Calculated properties

amorphous phase of InGaZnO4 (3 K/ps quench), O atom (bonded to 1 In, 1 Ga and 1 Zn at 1.84 to 2.17 Å), non-defective cell, melt-quench realization 8
functional: r2SCAN meta-GGA
remark: such values missed their lab check; a learned potential made the glass
nuclear quadrupole coupling constant C_Q of ¹⁷O: -3.68 MHz
ηQ: 0.64